Simulation summary

Compound & Symmetry & Theory & Remark & Result \\
\hline
Pb2SnSSe2 & P-3m1, no. 164 & r2SCAN+rVV10 & doubtful: the gap is so narrow that the bands may be inverted & direction-averaged hole mass mh (harmonic mean) 0.095 m0 \\
Bi3SbGa2Te9 & Cm, no. 8 & optB88-vdW & doubtful: the gap is so narrow that the bands may be inverted & direction-averaged hole mass mh (harmonic mean) 0.398 m0 \\
Sr3CaO4 & Pm-3m, no. 221 & PBEsol & - & direction-averaged hole mass mh (harmonic mean) 0.829 m0; modulus of rigidity (Hill average) 63.42 GPa; aggregate Young's modulus Y (VRH) 156.5 GPa; c11 193.9 GPa; c12 49.92 GPa; c44 58.28 GPa \\
Al5P2As2Sb & Cm, no. 8 & r²SCAN & - & direction-averaged hole mass mh (harmonic mean) 0.362 m0 \\
B4PAsSb2 & R3m & PBEsol & - & direction-averaged hole mass mh (harmonic mean) 0.236 m0 \\
InBN2 & I-42d & r²SCAN & doubtful & direction-averaged hole mass mh (harmonic mean) 0.485 m0 \\
TlHfS2F & P21/m, no. 11 & HLE16 & doubtful & direction-averaged hole mass mh (harmonic mean) 0.877 m0 \\
Rb2HgGeSe4 & I-42m & r2SCAN+D3(BJ)+SOC & - & direction-averaged hole mass mh (harmonic mean) 0.712 m0 \\
Mg2Cd3SSe4 & R3m, no. 160 & LAK & - & direction-averaged hole mass mh (harmonic mean) 0.476 m0 \\
AlGeTe3 & P-31m, no. 162 & r2SCAN+D3(BJ) & - & direction-averaged hole mass mh (harmonic mean) 0.322 m0 \\
W4SeS7 & Cm, no. 8 & GFN1-xTB (tight binding) & - & direction-averaged hole mass mh (harmonic mean) 1.094 m0 \\
NaBaAgSnSe4 & I-4, no. 82 & PBEsol & - & direction-averaged hole mass mh (harmonic mean) 1.004 m0 \\
CsTaSBr4 & C2, no. 5 & SCAN+rVV10 & - & direction-averaged hole mass mh (harmonic mean) 1.512 m0 \\
CsKSr2Bi2 & P4mm & r²SCAN & - & direction-averaged hole mass mh (harmonic mean) 0.754 m0 \\
Sr2CaPbSe4 & P2/m, no. 10 & HLE17 & - & direction-averaged hole mass mh (harmonic mean) 0.780 m0 \\
Mg2ZnV2O8 & C2/m & r²SCAN & - & direction-averaged hole mass mh (harmonic mean) 1.596 m0; modulus of rigidity (Hill average) 64.07 GPa; aggregate Young's modulus Y (VRH) 164.8 GPa; mixing enthalpy with respect to R-3m Mg3V2O8 and R-3m Zn3V2O8 -1.791 meV atom⁻¹; Poisson's ratio (Hill) 0.286; vL (polycrystal) 7.309 km/s \\
Li6AsSb & P-6m2 & BLYP & - & direction-averaged hole mass mh (harmonic mean) 0.433 m0 \\
MgIn2SnO6 & R3, no. 146 & OFR2 & doubtful & direction-averaged hole mass mh (harmonic mean) 1.784 m0 \\
Ga2AlAsSe3 & Cm, no. 8 & PBEsol & - & direction-averaged hole mass mh (harmonic mean) 0.677 m0; modulus of rigidity (Hill average) 25.24 GPa; aggregate Young's modulus Y (VRH) 62.77 GPa; Poisson's ratio (Hill) 0.243; vL (polycrystal) 3.970 km/s \\
LiAgHgBr4 & I-4, no. 82 & r2SCAN+SOC & - & direction-averaged hole mass mh (harmonic mean) 0.858 m0; mixing enthalpy with respect to I-4 Li2HgBr4 and I-4 Ag2HgBr4 0.886 meV atom⁻¹ \\
HfP2O6Cl2 & P-3m1, no. 164 & r2SCAN+D3(BJ) & doubtful: two programs disagree under rev-vdW-DF2 & direction-averaged hole mass mh (harmonic mean) 4.605 m0 \\
PtGaS & P21, no. 4 & rev-vdW-DF2 & doubtful: the gap is so narrow that the bands may be inverted & direction-averaged hole mass mh (harmonic mean) 0.250 m0 \\
Sr2CaI6 & C2/m, no. 12 & LDA & - & direction-averaged hole mass mh (harmonic mean) 0.891 m0 \\
NaLi2Ca6N3Se3 & C2/m & PBEsol & doubtful: it relaxed to a cell whose proportions differ from the given one's by over 8% & direction-averaged hole mass mh (harmonic mean) 0.384 m0; mixing enthalpy with respect to P4/mmm LiCa2NSe and P4/mmm NaCa2NSe -1.086 meV atom⁻¹ \\